Calculated properties

- sodium niobium chloride (NaNbCl₆), two-dimensional structure, +3% biaxial strain in its plane: DFT (PBEsol) mean in-plane stress, positive in tension 0.303 N/m
- As, sheet, -1% biaxial strain in its plane: DFT-LDA mean in-plane stress, positive in tension -0.986 N/m
- SbVN2Cl2, sheet, -1.6% biaxial strain in its plane: DFT (PBEsol) (remark: doubtful) mean in-plane stress, positive in tension -1.969 N/m
- ordered W₀.₅Mo₀.₅O₃, two-dimensional structure, +1.5% biaxial strain in its plane: DFT (PBE) mean in-plane stress, positive in tension 4.140 N/m